Calculations on BaGa<sub>5</sub>Si<sub>3</sub> (Cm, no. 8) with DFT-r2SCAN yield a crystallographic density D<sub>x</sub> of 4.97 g/cm3, an energy relative to competing phases of 77 meV/atom, an energy of cohesion of 3.57 eV per atom and a density of states at the Fermi level of 0.20 per eV per atom.

With DFT-r2SCAN, we obtain for pseudobrookite-type O<sub>5</sub>Ti<sub>3</sub> a largest atomic magnetic moment of 0.52 Bohr magnetons, a magnetic polarization J of 0.25 T, an unsigned degree of spin polarisation at E<sub>F</sub> of 100 % and a lowest energy among non-FM spin configurations, referenced to FM of 5 meV per magnetic atom.

Calculations on Ga<sub>2</sub>O<sub>5</sub>Ru (P2/m, no. 10) with DFT-r2SCAN yield a largest atomic magnetic moment of 1.16 Bohr magnetons and a magnetic polarization J of 0.00 T.

With DFT-HSE06, we obtain for Y3AlH4 (P4/mmm) a calculated E<sub>g</sub> of 0.00 eV.

With DFT-r2SCAN, we obtain for Fe<sub>7</sub>Mo<sub>2</sub>Ti<sub>4</sub> (R-3m, no. 166) a bulk modulus B<sub>0</sub> of 156 GPa.

With DFT-r2SCAN, we obtain for AgNi<sub>2</sub>Pd<sub>2</sub>Pt (P4/mmm, no. 123) a formation enthalpy of -0.05 eV per atom.

With r2SCAN+rVV10, we obtain for O<sub>7</sub>SiTa<sub>2</sub> (P2<sub>1</sub>, no. 4) a cell volume per atom of 12.3 A^3/atom.

Calculations on a (11-1) slab of As<sub>4</sub>Tc (P-1, no. 2) with DFT-r2SCAN yield an E<sub>surf</sub> of 0.79 J/m2.

Calculations on Al<sub>2</sub>CaPt (Cmcm, no. 63) with derived from r2SCAN and from the RPA on formation and cohesion (on r2SCAN's orbitals) yield an abs(ΔE<sub>f</sub>(RPA) − ΔE<sub>f</sub>(DFT)) of 0.07 eV per atom.

With DFT-r2SCAN, we obtain for a (114) slab of Al<sub>2</sub>CoFe (Imma, no. 74) an electron work function of 4.80 eV.

With DFT-HSE06, we obtain for B<sub>2</sub>BaO<sub>6</sub>Sn (R-3, no. 148) a cell volume per atom of 12.9 A^3/atom.

With r2SCAN+U, we obtain for F<sub>4</sub>SV<sub>2</sub> (P4/nmm, no. 129) a largest atomic magnetic moment of 1.50 Bohr magnetons, a magnetic polarization J of 0.00 T and a lowest energy among non-FM spin configurations, referenced to FM of -3 meV per magnetic atom.

With r2SCAN+rVV10, we obtain for Cd<sub>3</sub>Se<sub>2</sub>Te (Imm2, no. 44) a net magnetic moment μ of 0.00 μB/atom.

Calculations on MgRu2Te5 (Pmn21) with PET-MAD, harmonic, on a structure that the potential relaxed and DFT didn't yield a MLIP-predicted lowest ω<sub>opt</sub>(Γ) (< 0 if imaginary) of 7 1/cm, a highest Γ-point phonon frequency without LO-TO splitting (machine-learning potential) of 292 1/cm, a lowest cell-doubling zone-boundary phonon frequency (MLIP, imaginary modes shown as negative) of 3 1/cm, a largest imaginary phonon frequency from a machine-learning potential (given as negative, 0 if none) of 0 1/cm, a highest phonon wavenumber calculated with a machine-learning force field of 323 1/cm and an average vibrational frequency calculated with a machine-learned force field of 149 1/cm.

With DFT-r2SCAN, we obtain for a (100) slab of Co<sub>2</sub>Fe<sub>11</sub>Pt<sub>3</sub> (Pm-3m, no. 221) an E<sub>surf</sub> of 2.47 J/m2.

Calculations on MoOCl3 (P-421m) with r2SCAN+U+rVV10 yield a formation enthalpy of -1.27 eV per atom. As measured, MoOCl3 (phase not stated) has a formation enthalpy of -623.08 kJ/mol.

Calculations on Ba<sub>4</sub>Fe<sub>2</sub>O<sub>16</sub>Si<sub>3</sub>Zn<sub>3</sub> (P2<sub>1</sub>, no. 4) with DFT-r2SCAN yield a bulk modulus B<sub>0</sub> of 80 GPa.

With r2SCAN+rVV10, we obtain for P<sub>4</sub>PtRu (P2<sub>1</sub>, no. 4) (remark: the crystal is unstable) an energy released on O<sub>2</sub> uptake of 5.77 eV per molecule.

Calculations on the (01-13) surface of MgZnSe2 (P3m1) with DFT-r2SCAN yield an E<sub>surf</sub> of 0.47 J/m2.

With DFT-r2SCAN, we obtain for Ca4SnBi4 (P212121) a crystallographic density D<sub>x</sub> of 6.28 g/cm3, an energy relative to competing phases of 30 meV/atom and an energy of cohesion of 3.11 eV per atom.

With DFT-r2SCAN, we obtain for C<sub>4</sub>CrSc<sub>3</sub> (P6<sub>3</sub>/mmc, no. 194) a net magnetic moment μ of 0.00 μB/atom.

With DFT-r2SCAN, we obtain for GaIrMn (I-4m2, no. 119) a bulk modulus B<sub>0</sub> of 137 GPa.

Calculations on TiSn2 (P4/mmm) with DFT-r2SCAN yield a crystallographic density D<sub>x</sub> of 7.13 g/cm3, an energy of cohesion of 3.94 eV per atom and a density of states at the Fermi level of 0.341 per eV per atom.

With DFT-HSE06, we obtain for CaGe<sub>2</sub>MgO<sub>6</sub> (C2/c, no. 15) a calculated smallest valence-to-conduction band separation at the same k-point of 5.29 eV.